We ran PBEsol on the (11-20) surface of MgCdS2 [R3m] (6.1 Å film) and found that its valence band maximum below the vacuum level is 6.01 eV.
When the (100) facet of GaAl4PSb4 [Imm2] (4.3 Å thin film) is calculated with HSE06, the valence band maximum below the vacuum level is 5.70 eV.
We ran HSE06 on the (001) facet of Ca2WO5 [C2] (5.4 Å thin film) and found that its valence band maximum below the vacuum level is 6.11 eV.
We ran HISS on the (110) surface of AgSnInSe3 [Cmcm] (11.3 Å film) and found that its valence band maximum below the vacuum level is 6.02 eV.
When the (110) facet of bismuth trifluoride (BiF3) [Cmcm] (13.7 Å thin film) is calculated with optPBE-vdW, the valence band maximum below the vacuum level is 7.71 eV.
When neutral V_S (site 2 of 3) in a sheet of ZnPS3 (30 atoms/cell) is calculated with mBEEF (remark: doubtful), the valence band maximum below the vacuum level is 6.93 eV.
We ran PBEsol on a (11-20) film of TlCdInBr6 (about 10 Å thick, with I for the outermost Br) and found that its valence band maximum below the vacuum level is 6.56 eV.
When the (11-20) facet of Pb3CdS2Se2 [R-3m] (8.3 Å thin film) is calculated with HSE06, the valence band maximum below the vacuum level is 5.25 eV.
We ran HSE06 on the (010) surface of Ag2AlF5 [Immm] (14.0 Å film) and found that its valence band maximum below the vacuum level is 8.21 eV.
When the (100) facet of Sr2MgSb2 [Cmc2_1] (7.1 Å thin film) is calculated with r2SCAN, the valence band maximum below the vacuum level is 3.81 eV.
We ran HSE06 on the (110) facet of SrCaSn [F-43m] (8.2 Å thin film) and found that its valence band maximum below the vacuum level is 3.41 eV.
We ran HSEsol on a (100) film of Rb2NbO3F (about 10 Å thick) and found that its valence band maximum below the vacuum level is 4.72 eV.
We ran HSE06 on the (010) facet of MgPb2SnSe4 [C2/m] (4.2 Å thin film) and found that its valence band maximum below the vacuum level is 5.28 eV.
When the (001) surface of Na4UO5 [I4/m] (9.2 Å film) is calculated with TASK, the valence band maximum below the vacuum level is 3.82 eV.
When a sheet of Bi2SSe2 is calculated with PBEsol (remark: doubtful), the valence band maximum below the vacuum level is 6.34 eV.
We ran HISS+SOC on the (100) surface of BaMg2As2 [I4/mmm] (17.2 Å film) and found that its valence band maximum below the vacuum level is 4.27 eV.
When the (100) facet of RbNa2H3 [Immm] (7.6 Å thin film) is calculated with PBEsol, the valence band maximum below the vacuum level is 3.94 eV.
We ran HSEsol+SOC on the (001) surface of K2MoO2S2 [C2/c] (12.3 Å film) and found that its valence band maximum below the vacuum level is 6.49 eV.
When the (100) facet of MgAc2O4 [I4/mmm] (5.9 Å thin film) is calculated with HISS, the valence band maximum below the vacuum level is 4.55 eV.
We ran PBEsol on the (010) facet of Na5InO4 [Pmmn] (7.6 Å thin film) and found that its valence band maximum below the vacuum level is 3.63 eV.
When a 2D sheet of ZrBrCl [P2_1/m] (2-layer) is calculated with rVV10, the valence band maximum below the vacuum level is 4.59 eV.
When the (010) facet of In3Al2As4Sb [Imm2] (8.5 Å thin film) is calculated with PBEsol, the valence band maximum below the vacuum level is 4.75 eV.
We ran r2SCAN+D3(BJ) on a 2D sheet of Hf2Sn3S9Se [Cm] (number of layers: 1) and found that its valence band maximum below the vacuum level is 6.60 eV.
When the (110) facet of Ca3FeN3 [Cmcm] (12.8 Å thin film) is calculated with r2SCAN, the valence band maximum below the vacuum level is 2.76 eV.
When the (001) facet of Cs2Po5 [C2/m] (15.9 Å thin film) is calculated with HSE06, the valence band maximum below the vacuum level is 3.48 eV.
We ran PBEsol+SOC on the (100) facet of UAsTe [P4/nmm] (4.1 Å thin film) (remark: doubtful) and found that its valence band maximum below the vacuum level is 4.95 eV.
We ran MVS on the (010) facet of KCaBrI2 [P2_1/m] (9.1 Å thin film) and found that its valence band maximum below the vacuum level is 6.61 eV.
We ran r2SCAN+rVV10 on the (100) facet of CuNiO2 [C2/m] (12.1 Å thin film) (remark: doubtful) and found that its valence band maximum below the vacuum level is 4.99 eV.
We ran LDA on the (010) facet of Cd2ZnSe3 [Imm2] (12.6 Å thin film) and found that its valence band maximum below the vacuum level is 5.67 eV.
When the (110) facet of Sr2PtH6 [Cmce] (5.1 Å thin film) is calculated with r2SCAN, the valence band maximum below the vacuum level is 4.46 eV.
When the (110) facet of Fr2TlRhF6 [Fm-3m] (13.1 Å thin film) is calculated with HSE06, the valence band maximum below the vacuum level is 6.05 eV.
When the (100) surface of AgCuAl2Te4 [I-42m] (15.2 Å film) is calculated with PBEsol, the valence band maximum below the vacuum level is 5.05 eV.